Relaxed structures from a DFT study of a Ga vacancy near the interface of pseudomorphic Al0.5Ga0.5N on GaN(0001)

They can include metastable forms and reference structures, such as a clean host or a free molecule. Learned potentials proposed many of the starting structures, and made any amorphous part.

A periodic cell (Al40Ga119N160, charge +3), relaxed in r2SCAN:
319
Lattice="12.7344 0 0 0 11.0283 0 0 0 25.6158" pbc="T T T"
N 3.177 1.848 0.683
N 6.342 1.845 0.741
N 9.514 1.85 0.68
N 1.593 4.61 0.694
N 4.755 4.599 0.745
N 7.936 4.6 0.684
N 11.118 4.62 0.727
N 3.178 7.369 0.746
N 6.349 7.354 0.688
N 9.536 7.36 0.73
N 12.725 7.368 0.698
N 1.587 10.108 0.728
N 4.757 10.118 0.704
N 7.945 10.117 0.731
N 11.132 10.1 0.689
N 12.716 1.852 0.782
Ga 1.616 0.911 1.271
Ga 4.753 0.922 1.346
Ga 7.93 0.925 1.337
Ga 11.077 0.903 1.259
Ga 3.171 3.67 1.343
Ga 6.354 3.686 1.343
Ga 9.52 3.689 1.316
Ga 12.722 3.738 1.276
Ga 4.768 6.44 1.348
Ga 7.936 6.436 1.323
Ga 1.583 6.452 1.33
Ga 11.133 6.462 1.336
Ga 6.349 9.188 1.327
Ga 9.532 9.194 1.332
Ga 12.73 9.2 1.338
Ga 3.178 9.203 1.359
N 1.566 0.934 3.281
N 4.719 0.928 3.339
N 7.926 0.927 3.309
N 11.088 0.92 3.29
N 3.152 3.642 3.343
N 6.344 3.682 3.311
N 9.53 3.691 3.293
N 12.713 3.72 3.303
N 1.58 6.446 3.306
N 4.753 6.432 3.318
N 7.944 6.436 3.294
N 11.144 6.463 3.309
N 0.016 9.231 3.339
N 3.152 9.225 3.348
N 6.352 9.188 3.298
N 9.542 9.202 3.302
Ga 12.693 1.859 3.462
Ga 6.328 1.847 3.926
Ga 9.502 1.862 3.902
Ga 1.59 4.617 3.912
Ga 4.75 4.589 3.936
Ga 7.93 4.605 3.925
Ga 11.104 4.628 3.899
Ga 6.353 7.349 3.929
Ga 0.003 7.381 3.933
Ga 3.174 7.371 3.928
Ga 9.529 7.36 3.909
Ga 4.778 10.108 3.939
Ga 7.94 10.112 3.919
Ga 11.128 10.106 3.907
Ga 3.118 1.809 3.979
Ga 1.59 10.179 3.972
N 6.298 1.835 5.891
N 9.519 1.867 5.871
N 4.703 4.535 5.9
N 1.588 4.61 5.878
N 7.935 4.585 5.887
N 11.118 4.627 5.871
N 6.355 7.322 5.89
N 0.033 7.444 5.901
N 3.18 7.401 5.892
N 9.538 7.352 5.875
N 4.82 10.087 5.892
N 7.965 10.111 5.886
N 11.155 10.121 5.872
N 1.696 10.417 6.048
N 2.962 1.603 6.05
Ga 7.879 0.913 6.53
Ga 6.336 3.672 6.537
Ga 9.52 3.702 6.542
Ga 4.757 6.411 6.531
Ga 7.945 6.418 6.53
Ga 1.617 6.504 6.541
Ga 11.14 6.522 6.53
Ga 6.388 9.155 6.535
Ga 9.521 9.16 6.531
N 1.713 0.85 6.576
Ga 10.832 0.768 6.619
Ga 4.76 0.851 6.567
Ga 3.114 3.614 6.566
Ga 12.718 4.028 6.624
Ga 3.249 9.229 6.568
Ga 0.037 9.298 6.564
N 1.688 0.864 8.164
N 4.82 0.891 8.493
N 7.983 0.914 8.473
N 11.158 0.914 8.455
N 0.013 3.673 8.46
N 3.186 3.656 8.484
N 6.376 3.665 8.482
N 9.559 3.677 8.476
N 1.605 6.424 8.477
N 4.787 6.413 8.478
N 7.975 6.426 8.476
N 11.162 6.431 8.472
N 0.024 9.196 8.482
N 3.231 9.164 8.495
N 6.397 9.173 8.48
N 9.575 9.187 8.473
Ga 0.058 1.807 9.001
Ga 3.237 1.815 9.073
Ga 6.392 1.835 9.141
Ga 9.546 1.858 9.146
Ga 1.63 4.6 9.15
Ga 4.791 4.583 9.132
Ga 7.958 4.597 9.132
Ga 11.123 4.601 9.148
Ga 0.019 7.347 9.131
Ga 3.21 7.33 9.142
Ga 6.382 7.338 9.13
Ga 9.556 7.344 9.134
Ga 1.642 10.078 9.076
Ga 7.975 10.1 9.134
Ga 11.163 10.08 9.148
Ga 4.82 10.086 9.15
N 0.039 1.816 10.962
N 3.19 1.819 11.014
N 1.611 10.117 11.019
N 6.383 1.83 11.079
N 9.573 1.835 11.068
N 1.605 4.59 11.067
N 4.782 4.582 11.073
N 7.974 4.59 11.07
N 11.156 4.586 11.072
N 3.192 7.342 11.078
N 6.381 7.343 11.07
N 9.564 7.345 11.073
N 0.018 7.352 11.064
N 4.8 10.099 11.079
N 7.974 10.102 11.075
N 11.16 10.106 11.066
Ga 1.611 0.912 11.697
Ga 4.787 0.909 11.718
Ga 7.975 0.91 11.724
Ga 11.171 0.918 11.701
Ga 0.018 3.654 11.689
Ga 3.195 3.657 11.715
Ga 6.38 3.671 11.722
Ga 9.557 3.673 11.735
Ga 1.602 6.429 11.734
Ga 4.79 6.424 11.723
Ga 7.969 6.426 11.732
Ga 11.159 6.433 11.721
Ga 0.023 9.19 11.714
Ga 3.2 9.187 11.707
Ga 6.385 9.176 11.736
Ga 9.564 9.184 11.723
N 1.632 0.935 13.634
N 0.041 3.68 13.631
N 3.22 9.207 13.647
N 4.75 0.9 13.671
N 8.003 0.934 13.66
N 11.131 0.903 13.655
N 3.161 3.647 13.666
N 6.408 3.692 13.66
N 9.53 3.655 13.681
N 1.569 6.409 13.68
N 4.815 6.447 13.661
N 7.939 6.412 13.684
N 11.186 6.447 13.657
N 6.348 9.168 13.685
N 9.595 9.206 13.658
N 12.719 9.172 13.666
Ga 0.014 1.834 14.284
Al 3.192 1.833 14.27
Ga 6.377 1.836 14.286
Al 9.565 1.835 14.27
Al 1.599 4.586 14.264
Ga 4.783 4.59 14.287
Al 7.968 4.593 14.278
Ga 11.157 4.59 14.282
Al 6.376 7.348 14.278
Ga 9.562 7.349 14.29
Al 0.01 7.351 14.272
Ga 3.193 7.35 14.286
Ga 1.604 10.109 14.284
Al 4.783 10.106 14.269
Ga 7.971 10.106 14.292
Al 11.157 10.109 14.265
N 3.153 1.816 16.158
N 9.527 1.816 16.159
N 0.036 1.854 16.233
N 6.401 1.853 16.236
N 1.562 4.572 16.154
N 4.806 4.609 16.236
N 7.932 4.574 16.165
N 11.18 4.61 16.233
N 6.339 7.331 16.165
N 12.707 7.335 16.16
N 3.217 7.369 16.236
N 9.586 7.368 16.239
N 1.626 10.128 16.233
N 4.746 10.089 16.159
N 7.995 10.125 16.24
N 11.117 10.092 16.155
Al 1.601 0.921 16.81
Ga 4.77 0.913 16.812
Al 7.969 0.921 16.808
Ga 11.14 0.913 16.814
Al 0.01 3.677 16.809
Ga 3.177 3.669 16.813
Al 6.375 3.677 16.808
Ga 9.549 3.67 16.813
Ga 1.588 6.426 16.81
Al 4.783 6.434 16.808
Ga 7.955 6.428 16.816
Al 11.153 6.435 16.807
Al 3.192 9.193 16.808
Ga 6.362 9.184 16.813
Al 9.562 9.193 16.808
Ga 12.731 9.187 16.813
N 1.625 0.941 18.703
N 7.994 0.941 18.701
N 0.035 3.696 18.702
N 6.401 3.697 18.7
N 4.809 6.454 18.701
N 11.178 6.453 18.701
N 3.217 9.212 18.701
N 9.587 9.213 18.701
N 4.742 0.902 18.77
N 11.112 0.902 18.772
N 3.15 3.658 18.771
N 9.52 3.659 18.772
N 1.56 6.414 18.769
N 7.927 6.416 18.772
N 6.335 9.173 18.77
N 12.703 9.174 18.771
Ga 0.007 1.844 19.343
Al 3.178 1.837 19.34
Ga 6.373 1.844 19.337
Al 9.546 1.837 19.34
Al 1.586 4.594 19.34
Ga 4.782 4.601 19.338
Al 7.953 4.594 19.337
Ga 11.15 4.601 19.34
Ga 3.19 7.357 19.338
Al 6.361 7.351 19.338
Ga 9.558 7.358 19.337
Al 12.73 7.35 19.336
Ga 1.599 10.115 19.34
Al 4.77 10.108 19.337
Ga 7.965 10.115 19.337
Al 11.138 10.109 19.34
N 3.142 1.82 21.239
N 9.511 1.82 21.238
N 1.551 4.579 21.239
N 7.917 4.577 21.234
N 6.325 7.335 21.235
N 12.696 7.335 21.233
N 4.735 10.092 21.233
N 11.102 10.094 21.238
N 0.025 1.861 21.314
N 6.391 1.86 21.303
N 4.801 4.617 21.304
N 11.17 4.617 21.309
N 3.21 7.374 21.305
N 9.577 7.374 21.304
N 1.619 10.132 21.309
N 7.984 10.13 21.304
Al 1.59 0.926 21.87
Ga 4.763 0.915 21.862
Al 7.953 0.924 21.863
Ga 11.128 0.918 21.865
Al -0.001 3.684 21.87
Ga 3.172 3.676 21.861
Al 6.363 3.681 21.866
Ga 9.534 3.676 21.858
Ga 1.58 6.435 21.864
Al 4.773 6.439 21.867
Ga 7.944 6.432 21.861
Al 11.142 6.442 21.863
Al 3.185 9.195 21.865
Ga 6.352 9.188 21.864
Al 9.547 9.196 21.864
Ga 12.721 9.188 21.859
N 1.615 0.946 23.784
N 4.731 0.902 23.832
N 7.978 0.945 23.768
N 11.098 0.905 23.848
N 0.027 3.704 23.785
N 3.141 3.663 23.832
N 6.389 3.7 23.772
N 9.503 3.665 23.83
N 1.551 6.423 23.838
N 7.914 6.419 23.831
N 4.8 6.457 23.773
N 11.171 6.465 23.769
N 3.214 9.216 23.77
N 6.321 9.176 23.836
N 9.575 9.217 23.768
N 12.692 9.175 23.831
Al 3.18 1.846 24.383
Ga 6.356 1.845 24.385
Al 9.525 1.847 24.381
Ga 12.726 1.848 24.379
Al 1.591 4.606 24.389
Ga 4.769 4.604 24.389
Al 7.94 4.601 24.389
Ga 11.127 4.612 24.369
Ga 3.183 7.363 24.389
Al 6.353 7.356 24.394
Ga 9.541 7.36 24.378
Al 12.725 7.359 24.395
Ga 1.59 10.107 24.371
Al 4.763 10.114 24.401
Ga 7.95 10.117 24.38
Al 11.131 10.103 24.385

A periodic cell (Al40Ga119N160, charge +1, net moment 2 μB), relaxed in r2SCAN:
319
Lattice="12.7344 0 0 0 11.0283 0 0 0 25.6158" pbc="T T T"
N 0.016 1.837 0.736
N 6.381 1.847 0.729
N 9.56 1.84 0.684
N 3.204 1.852 0.671
N 1.598 4.595 0.693
N 4.787 4.609 0.731
N 7.969 4.6 0.683
N 11.158 4.595 0.736
N 0.003 7.353 0.69
N 3.186 7.364 0.737
N 6.369 7.36 0.686
N 9.559 7.352 0.732
N 1.595 10.123 0.737
N 4.772 10.118 0.691
N 7.963 10.114 0.73
N 11.141 10.107 0.683
Ga 1.631 0.942 1.324
Ga 4.782 0.93 1.327
Ga 7.975 0.926 1.343
Ga 11.144 0.913 1.325
Ga 0.015 3.675 1.35
Ga 3.195 3.68 1.328
Ga 6.384 3.689 1.342
Ga 9.554 3.676 1.334
Ga 1.592 6.432 1.337
Ga 4.784 6.449 1.348
Ga 7.956 6.436 1.334
Ga 3.187 9.203 1.349
Ga 6.363 9.196 1.335
Ga 9.554 9.191 1.344
Ga 12.728 9.19 1.327
Ga 11.152 6.435 1.351
N 4.797 0.939 3.299
N 7.98 0.924 3.303
N 11.161 0.906 3.297
N 1.673 0.963 3.299
N 0.022 3.646 3.327
N 3.209 3.691 3.3
N 6.384 3.694 3.299
N 9.564 3.675 3.299
N 1.593 6.426 3.306
N 7.954 6.44 3.298
N 11.154 6.422 3.315
N 4.771 6.462 3.308
N 3.161 9.218 3.325
N 6.352 9.206 3.3
N 9.544 9.184 3.303
N 12.731 9.196 3.299
Ga 0.044 1.789 3.879
Ga 9.571 1.838 3.928
Ga 6.397 1.858 3.924
Ga 1.61 4.587 3.93
Ga 4.8 4.625 3.926
Ga 7.976 4.604 3.931
Ga 11.162 4.576 3.934
Ga 9.552 7.343 3.93
Ga 0.007 7.351 3.929
Ga 3.173 7.373 3.934
Ga 6.368 7.37 3.935
Ga 4.767 10.133 3.929
Ga 7.953 10.113 3.928
Ga 11.127 10.096 3.93
Ga 1.567 10.165 3.877
Ga 3.251 1.881 3.979
N 0.158 1.525 5.881
N 9.582 1.826 5.889
N 6.386 1.866 5.878
N 1.643 4.523 5.889
N 11.216 4.513 5.897
N 4.793 4.636 5.881
N 7.989 4.602 5.887
N 0.016 7.345 5.891
N 9.559 7.318 5.89
N 3.136 7.438 5.896
N 6.35 7.386 5.893
N 7.932 10.111 5.887
N 11.088 10.066 5.888
N 4.706 10.199 5.886
N 1.394 10.388 5.879
N 1.161 0.662 6.412
Ga 7.955 0.919 6.525
Ga 4.71 1.048 6.47
Ga 0.085 3.584 6.548
Ga 3.264 3.576 6.472
Ga 6.388 3.705 6.518
Ga 9.572 3.665 6.531
Ga 1.604 6.408 6.531
Ga 7.946 6.439 6.526
Ga 11.156 6.389 6.525
Ga 4.751 6.477 6.524
Ga 6.322 9.232 6.525
Ga 9.502 9.154 6.532
Ga 3.128 9.3 6.545
Ga 11.104 0.839 6.555
Ga 12.65 9.167 6.553
N 4.755 0.941 8.435
N 3.192 3.655 8.437
N 7.949 0.917 8.476
N 11.129 0.902 8.486
N 0.003 3.64 8.477
N 6.367 3.684 8.471
N 9.548 3.668 8.479
N 1.584 6.413 8.475
N 4.758 6.443 8.474
N 7.944 6.436 8.477
N 11.136 6.414 8.476
N 3.147 9.205 8.474
N 6.337 9.203 8.473
N 9.529 9.179 8.484
N 12.714 9.174 8.485
N 1.582 0.912 8.729
Ga 3.192 1.847 9.13
Ga 6.355 1.845 9.103
Ga 9.536 1.834 9.125
Ga 1.603 4.571 9.105
Ga 4.771 4.598 9.101
Ga 7.957 4.598 9.117
Ga 11.141 4.578 9.117
Ga 9.54 7.339 9.121
Ga 12.726 7.33 9.123
Ga 3.167 7.354 9.114
Ga 6.354 7.361 9.113
Ga 4.751 10.133 9.102
Ga 7.938 10.107 9.121
Ga 11.12 10.093 9.138
Ga 12.704 1.823 9.155
Ga 1.561 10.088 9.154
N 3.187 1.843 11.087
N 6.354 1.834 11.06
N 9.542 1.833 11.071
N 12.707 1.835 11.105
N 1.591 4.587 11.057
N 4.764 4.594 11.059
N 7.956 4.594 11.067
N 11.137 4.586 11.07
N 9.541 7.344 11.074
N 12.727 7.344 11.069
N 3.172 7.351 11.066
N 6.36 7.355 11.063
N 1.573 10.088 11.105
N 4.761 10.116 11.056
N 7.944 10.105 11.073
N 11.132 10.102 11.08
Ga 1.584 0.916 11.705
Ga 4.769 0.918 11.724
Ga 7.947 0.918 11.706
Ga 11.123 0.91 11.736
Ga 3.179 3.676 11.724
Ga 6.359 3.675 11.699
Ga 9.543 3.671 11.718
Ga 12.73 3.676 11.717
Ga 1.584 6.425 11.714
Ga 4.768 6.432 11.7
Ga 7.946 6.43 11.716
Ga 11.134 6.425 11.709
Ga 3.178 9.187 11.715
Ga 6.35 9.19 11.713
Ga 9.536 9.184 11.712
Ga 12.717 9.175 11.735
N 1.618 0.935 13.659
N 4.74 0.899 13.684
N 7.983 0.936 13.656
N 11.102 0.896 13.693
N 0.028 3.695 13.664
N 3.148 3.659 13.684
N 6.392 3.693 13.651
N 9.514 3.656 13.681
N 1.555 6.412 13.677
N 4.801 6.45 13.651
N 7.92 6.414 13.679
N 11.167 6.448 13.658
N 3.212 9.206 13.662
N 6.327 9.172 13.677
N 9.573 9.205 13.66
N 12.693 9.166 13.692
Al 3.178 1.837 14.267
Ga 6.363 1.839 14.281
Al 9.543 1.836 14.27
Ga 12.731 1.836 14.281
Al 1.588 4.595 14.271
Ga 4.773 4.596 14.279
Al 7.953 4.594 14.264
Ga 11.138 4.593 14.283
Ga 3.18 7.35 14.28
Ga 9.545 7.35 14.281
Al 12.729 7.346 14.271
Al 6.36 7.352 14.263
Ga 1.587 10.108 14.28
Al 4.77 10.108 14.271
Ga 7.951 10.109 14.279
Al 11.133 10.105 14.275
N 3.147 1.819 16.161
N 9.513 1.819 16.163
N 0.026 1.855 16.238
N 6.393 1.856 16.237
N 1.556 4.576 16.164
N 4.803 4.613 16.236
N 7.922 4.575 16.159
N 11.168 4.611 16.239
N 6.33 7.333 16.158
N 12.698 7.33 16.163
N 3.21 7.368 16.236
N 9.576 7.368 16.237
N 1.617 10.125 16.238
N 4.739 10.09 16.163
N 7.984 10.126 16.236
N 11.105 10.088 16.166
Al 1.593 0.921 16.804
Ga 4.764 0.915 16.808
Al 7.959 0.921 16.805
Ga 11.131 0.914 16.809
Al 0.001 3.678 16.805
Ga 3.173 3.671 16.808
Al 6.369 3.679 16.804
Ga 9.538 3.671 16.809
Ga 1.581 6.428 16.811
Al 4.777 6.436 16.803
Ga 7.946 6.428 16.807
Al 11.143 6.435 16.806
Al 3.184 9.192 16.804
Ga 6.356 9.185 16.808
Al 9.55 9.192 16.805
Ga 12.723 9.184 16.809
N 1.626 0.94 18.699
N 7.993 0.94 18.698
N 0.034 3.697 18.699
N 6.402 3.698 18.698
N 4.809 6.455 18.698
N 11.176 6.454 18.699
N 3.217 9.211 18.698
N 9.584 9.211 18.699
N 4.743 0.902 18.768
N 11.11 0.901 18.769
N 3.151 3.659 18.768
N 9.518 3.659 18.768
N 1.559 6.416 18.77
N 7.925 6.415 18.767
N 6.334 9.172 18.768
N 12.701 9.172 18.769
Ga 0.007 1.843 19.337
Al 3.179 1.837 19.336
Ga 6.374 1.844 19.336
Al 9.546 1.836 19.336
Al 1.587 4.594 19.337
Ga 4.783 4.601 19.336
Al 7.954 4.594 19.336
Ga 11.15 4.6 19.338
Ga 3.19 7.358 19.338
Al 6.362 7.351 19.336
Ga 9.557 7.357 19.337
Al 12.729 7.35 19.338
Ga 1.598 10.114 19.337
Al 4.77 10.107 19.335
Ga 7.965 10.114 19.337
Al 11.137 10.107 19.337
N 3.151 1.821 21.231
N 9.518 1.82 21.231
N 1.558 4.577 21.231
N 7.926 4.577 21.23
N 6.333 7.335 21.23
N 12.701 7.333 21.232
N 4.741 10.091 21.23
N 11.109 10.09 21.231
N 0.034 1.858 21.302
N 6.401 1.859 21.3
N 4.809 4.617 21.3
N 11.176 4.615 21.302
N 3.216 7.373 21.302
N 9.584 7.372 21.301
N 1.624 10.13 21.302
N 7.991 10.129 21.301
Al 1.599 0.924 21.866
Ga 4.771 0.916 21.862
Al 7.966 0.924 21.866
Ga 11.136 0.916 21.865
Al 0.007 3.681 21.868
Ga 3.178 3.676 21.863
Al 6.374 3.682 21.866
Ga 9.545 3.674 21.865
Ga 1.585 6.43 21.867
Al 4.781 6.44 21.868
Ga 7.952 6.431 21.865
Al 11.149 6.437 21.868
Al 3.189 9.196 21.868
Ga 6.359 9.188 21.865
Al 9.556 9.194 21.867
Ga 12.727 9.187 21.866
N 1.634 0.944 23.766
N 4.749 0.903 23.826
N 8.001 0.943 23.765
N 11.115 0.902 23.83
N 0.042 3.699 23.768
N 3.155 3.664 23.826
N 6.408 3.702 23.765
N 9.523 3.66 23.829
N 1.562 6.416 23.832
N 7.928 6.418 23.828
N 4.814 6.461 23.766
N 11.183 6.456 23.767
N 3.222 9.216 23.768
N 6.334 9.176 23.829
N 9.589 9.213 23.765
N 12.704 9.173 23.831
Ga 0.011 1.843 24.387
Al 3.192 1.844 24.386
Ga 6.38 1.846 24.386
Al 9.554 1.84 24.396
Al 1.595 4.597 24.4
Ga 4.787 4.605 24.387
Al 7.963 4.598 24.397
Ga 11.154 4.6 24.391
Al 0.001 7.352 24.4
Ga 3.191 7.361 24.391
Al 6.368 7.356 24.398
Ga 9.559 7.356 24.389
Ga 1.599 10.117 24.388
Al 4.776 10.113 24.399
Ga 7.966 10.115 24.388
Al 11.142 10.109 24.395

A periodic cell (Al40Ga119N160, charge -3), relaxed in r2SCAN:
319
Lattice="12.7344 0 0 0 11.0283 0 0 0 25.6158" pbc="T T T"
N 0.001 1.841 0.713
N 3.182 1.839 0.668
N 6.369 1.84 0.721
N 9.547 1.839 0.675
N 1.59 4.6 0.668
N 4.778 4.597 0.722
N 7.957 4.593 0.683
N 11.142 4.598 0.722
N 3.185 7.353 0.719
N 6.365 7.351 0.68
N 9.552 7.353 0.727
N 12.732 7.351 0.673
N 1.593 10.111 0.713
N 4.776 10.108 0.667
N 7.96 10.111 0.725
N 11.138 10.108 0.667
Ga 1.597 0.924 1.378
Ga 4.764 0.916 1.355
Ga 7.964 0.925 1.371
Ga 11.141 0.916 1.355
Ga 0.009 3.679 1.367
Ga 3.173 3.672 1.356
Ga 6.368 3.677 1.372
Ga 9.548 3.671 1.36
Ga 1.585 6.432 1.36
Ga 4.776 6.436 1.371
Ga 7.953 6.429 1.357
Ga 11.152 6.436 1.372
Ga 3.187 9.198 1.366
Ga 6.357 9.19 1.356
Ga 9.559 9.197 1.368
Ga 12.729 9.191 1.355
N 1.593 0.922 3.292
N 4.776 0.911 3.281
N 7.96 0.922 3.309
N 11.137 0.911 3.281
N 0.007 3.688 3.289
N 3.175 3.686 3.282
N 6.365 3.674 3.312
N 9.552 3.672 3.305
N 1.589 6.445 3.302
N 4.776 6.434 3.309
N 7.956 6.427 3.304
N 11.144 6.434 3.309
N 3.194 9.194 3.288
N 6.368 9.187 3.3
N 9.549 9.189 3.308
N 12.723 9.192 3.281
Ga 0.016 1.833 4.007
Ga 3.166 1.833 4.01
Ga 6.35 1.828 3.964
Ga 9.567 1.829 3.967
Ga 1.592 4.597 3.955
Ga 4.758 4.586 3.964
Ga 7.959 4.586 3.957
Ga 11.157 4.587 3.964
Ga 0.003 7.372 3.967
Ga 3.179 7.371 3.964
Ga 6.363 7.352 3.954
Ga 9.553 7.351 3.951
Ga 1.591 10.129 4.006
Ga 4.766 10.116 3.953
Ga 7.957 10.111 3.95
Ga 11.152 10.116 3.953
N 3.325 1.926 5.848
N 12.591 1.926 5.846
N 1.591 9.944 5.846
N 6.39 1.824 5.908
N 9.526 1.824 5.91
N 1.591 4.612 5.9
N 4.794 4.622 5.908
N 7.958 4.592 5.907
N 11.122 4.622 5.908
N 3.208 7.334 5.908
N 12.708 7.335 5.91
N 6.377 7.36 5.905
N 9.539 7.36 5.903
N 4.784 10.105 5.899
N 7.958 10.104 5.902
N 11.133 10.105 5.899
Ga 4.722 0.934 6.519
Ga 7.958 0.917 6.535
Ga 11.194 0.934 6.519
Ga 0.011 3.636 6.517
Ga 3.17 3.636 6.517
Ga 6.353 3.659 6.521
Ga 9.563 3.66 6.521
Ga 1.591 6.444 6.52
Ga 4.78 6.434 6.534
Ga 7.958 6.43 6.53
Ga 11.135 6.434 6.534
Ga 0.035 9.223 6.519
Ga 3.146 9.223 6.518
Ga 6.358 9.2 6.531
Ga 9.557 9.199 6.531
N 4.784 0.917 8.495
N 7.957 0.916 8.505
N 11.132 0.917 8.495
N 3.187 3.689 8.494
N 6.367 3.674 8.495
N 9.548 3.674 8.493
N 12.728 3.689 8.496
N 1.59 6.436 8.494
N 4.782 6.435 8.504
N 7.958 6.433 8.496
N 11.133 6.435 8.504
N 3.19 9.182 8.497
N 6.367 9.191 8.498
N 9.547 9.191 8.5
N 12.725 9.182 8.495
N 1.59 0.92 8.761
Ga 0.022 1.826 9.075
Ga 3.158 1.827 9.073
Ga 6.357 1.831 9.111
Ga 9.558 1.833 9.109
Ga 1.591 4.589 9.102
Ga 4.767 4.591 9.11
Ga 7.959 4.59 9.108
Ga 11.146 4.591 9.11
Ga 0.001 7.359 9.106
Ga 3.18 7.358 9.109
Ga 6.366 7.356 9.115
Ga 9.549 7.355 9.117
Ga 1.589 10.136 9.075
Ga 4.762 10.117 9.107
Ga 7.957 10.11 9.118
Ga 11.155 10.117 9.108
N 6.37 1.837 11.089
N 9.545 1.84 11.084
N 3.219 1.86 11.104
N 12.696 1.857 11.11
N 1.592 4.598 11.083
N 4.779 4.599 11.088
N 7.96 4.598 11.081
N 11.131 4.599 11.089
N 3.185 7.344 11.089
N 12.73 7.346 11.083
N 6.371 7.356 11.085
N 9.543 7.354 11.091
N 1.588 10.068 11.11
N 4.778 10.11 11.086
N 7.955 10.108 11.091
N 11.141 10.11 11.086
Ga 1.592 0.921 11.591
Ga 4.771 0.923 11.709
Ga 7.959 0.922 11.698
Ga 11.14 0.923 11.71
Ga 3.184 3.675 11.707
Ga 6.366 3.675 11.695
Ga 9.548 3.673 11.706
Ga 12.731 3.677 11.697
Ga 1.588 6.431 11.703
Ga 4.776 6.434 11.696
Ga 7.955 6.432 11.709
Ga 11.142 6.434 11.696
Ga 0 9.186 11.709
Ga 3.18 9.188 11.698
Ga 6.361 9.193 11.709
Ga 9.554 9.195 11.698
N 1.623 0.939 13.63
N 4.75 0.898 13.696
N 7.99 0.938 13.667
N 11.104 0.898 13.697
N 0.03 3.703 13.671
N 3.152 3.667 13.695
N 6.399 3.695 13.665
N 9.517 3.658 13.689
N 1.559 6.419 13.689
N 7.926 6.414 13.69
N 4.809 6.452 13.666
N 11.171 6.452 13.666
N 3.221 9.206 13.672
N 6.338 9.171 13.691
N 9.579 9.208 13.667
N 12.695 9.169 13.696
Ga 0.01 1.834 14.241
Al 3.175 1.835 14.232
Ga 1.592 10.122 14.241
Ga 6.366 1.838 14.267
Al 9.551 1.838 14.257
Al 1.591 4.599 14.255
Ga 4.774 4.596 14.266
Al 7.958 4.594 14.256
Ga 11.143 4.596 14.266
Al -0.001 7.354 14.256
Ga 3.184 7.354 14.265
Al 6.367 7.353 14.257
Ga 9.551 7.353 14.266
Al 4.776 10.11 14.257
Ga 7.959 10.111 14.267
Al 11.141 10.11 14.257
N 3.149 1.819 16.148
N 9.515 1.821 16.161
N 0.029 1.856 16.225
N 6.397 1.857 16.237
N 1.558 4.578 16.16
N 4.806 4.614 16.236
N 7.925 4.577 16.159
N 11.169 4.614 16.236
N 6.334 7.334 16.16
N 12.7 7.332 16.16
N 3.213 7.368 16.236
N 9.579 7.37 16.236
N 1.621 10.128 16.225
N 4.744 10.09 16.161
N 7.988 10.127 16.236
N 11.107 10.09 16.161
Al 1.594 0.922 16.78
Ga 4.764 0.917 16.788
Al 7.962 0.923 16.792
Ga 11.137 0.917 16.788
Al 0.003 3.677 16.784
Ga 3.175 3.67 16.787
Al 6.37 3.679 16.791
Ga 9.542 3.673 16.795
Ga 1.583 6.429 16.794
Al 4.778 6.436 16.791
Ga 7.95 6.429 16.796
Al 11.146 6.436 16.791
Al 3.184 9.194 16.784
Ga 6.359 9.187 16.796
Al 9.554 9.194 16.792
Ga 12.729 9.188 16.788
N 1.626 0.941 18.681
N 7.993 0.94 18.689
N 0.034 3.697 18.683
N 6.402 3.698 18.689
N 4.811 6.455 18.688
N 11.176 6.455 18.688
N 3.218 9.212 18.683
N 9.584 9.211 18.689
N 4.742 0.902 18.755
N 11.109 0.902 18.755
N 3.151 3.658 18.754
N 9.517 3.658 18.759
N 1.559 6.416 18.758
N 7.926 6.415 18.759
N 6.335 9.172 18.759
N 12.701 9.172 18.754
Ga 0.007 1.843 19.323
Al 3.178 1.836 19.322
Ga 6.373 1.843 19.326
Al 9.546 1.836 19.326
Al 1.587 4.593 19.322
Ga 4.781 4.6 19.326
Al 7.954 4.593 19.328
Ga 11.15 4.6 19.326
Ga 3.19 7.358 19.325
Al 6.362 7.35 19.328
Ga 9.557 7.357 19.329
Al 12.729 7.351 19.324
Ga 1.598 10.115 19.322
Al 4.769 10.108 19.323
Ga 7.966 10.114 19.328
Al 11.138 10.108 19.323
N 3.147 1.818 21.212
N 9.514 1.818 21.215
N 1.555 4.575 21.212
N 7.923 4.576 21.218
N 6.332 7.332 21.218
N 12.697 7.332 21.214
N 4.739 10.089 21.214
N 11.105 10.089 21.214
N 0.031 1.857 21.282
N 6.398 1.858 21.286
N 4.807 4.614 21.286
N 11.173 4.614 21.285
N 3.215 7.371 21.284
N 9.581 7.371 21.288
N 1.623 10.128 21.282
N 7.99 10.128 21.287
Al 1.596 0.923 21.86
Ga 4.765 0.915 21.862
Al 7.963 0.923 21.865
Ga 11.133 0.915 21.863
Al 0.004 3.68 21.862
Ga 3.173 3.671 21.862
Al 6.371 3.68 21.865
Ga 9.541 3.672 21.866
Ga 1.582 6.429 21.861
Al 4.779 6.437 21.865
Ga 7.949 6.428 21.868
Al 11.147 6.437 21.865
Al 3.187 9.194 21.862
Ga 6.357 9.186 21.865
Al 9.555 9.194 21.864
Ga 12.725 9.186 21.862
N 1.628 0.942 23.745
N 0.035 3.699 23.748
N 3.22 9.212 23.747
N 4.741 0.9 23.811
N 7.995 0.94 23.752
N 11.107 0.9 23.811
N 3.149 3.658 23.811
N 6.404 3.698 23.753
N 9.515 3.657 23.815
N 1.556 6.415 23.81
N 7.924 6.413 23.819
N 4.812 6.455 23.752
N 11.178 6.455 23.752
N 6.333 9.17 23.814
N 9.585 9.211 23.752
N 12.699 9.171 23.81
Ga 0.007 1.842 24.399
Al 3.179 1.837 24.404
Ga 6.372 1.842 24.401
Al 9.547 1.837 24.407
Al 1.588 4.596 24.403
Ga 4.78 4.599 24.402
Al 7.955 4.592 24.411
Ga 11.148 4.599 24.402
Ga 3.188 7.357 24.4
Al 6.362 7.351 24.409
Ga 9.557 7.356 24.404
Al 12.731 7.351 24.405
Ga 1.597 10.115 24.398
Al 4.771 10.108 24.402
Ga 7.964 10.114 24.402
Al 11.139 10.108 24.402
